CsPd3Tl5 (P6/mmm) was studied in r²SCAN, where its theoretical VBM–CBM gap equals 0.0 eV.

Within r2SCAN+rVV10, niobium(IV) telluride (NbTe2) (P63/mmc) is found to have a magnetic moment of 0.1 μB per atom.

LiMnAlF7 (Cc) was studied in r2SCAN+U, where its atomic volume equals 11 Å3/atom.

CsAuSb (Cmcm) was studied in HSEsol, where its theoretical VBM–CBM gap equals 1.7 eV.